First-principles data

According to DFT (r2SCAN), GaAlBi2 in P-4m2 (+2% uniaxial strain along [001]) has an elastic strain energy of 1.814 meV atom⁻¹ and a uniaxial stress σ (positive in tension) of 0.939 GPa.
According to SCAN, Mg4SSeTe2 in P-42m (-0.5% biaxial strain in the (001) plane) has an elastic strain energy of 0.218 meV atom⁻¹ and an average in-plane stress (σxx + σyy)/2 (tensile > 0) of -0.225 GPa.